Computed values

- PrMoN2 [Pnma]: DFT (r2SCAN) (remark: 4f moments left out) net spin moment 0.00 μB/atom
- trigonal Mg$_{2}$Al$_{2}$S$_{5}$ [P-3m1]: rev-vdW-DF2 net spin moment 0.00 μB/atom
- rhombohedral CaTiAs$_{2}$ [R-3m]: DFT (r2SCAN) net spin moment 0.00 μB/atom
- beta-rubidium oxalate: DFT (r2SCAN) net spin moment 0.00 μB/atom